Formula	Case	Method	Remark	¹H isotropic hyperfine coupling constant [MHz]	Principal value of A(¹H) with the smallest magnitude [MHz]	A_mid(¹H) (hyperfine principal value of intermediate magnitude) [MHz]	¹H A-tensor principal value (largest by absolute value) [MHz]
amorphous-phase InGaZnO₄	H atom (neighbours Ga at 1.57 Å (which has 3 O); nearest O at 2.46 and 2.60 Å) at an O vacancy holding one H (charge 0; as H on metal; the missing O was bonded to 2 In and 1 Ga; nearest metals Ga at 2.1 Å, Ga at 2.3 Å, In at 2.5 Å, In at 2.7 Å and In at 3.4 Å)	HSE06 on r²SCAN geometries	not checked against measurements; a learned potential made the glass; it may ionize in a larger cell; this form is never the stable one in HSE06	15.4	14.7	14.9	16.6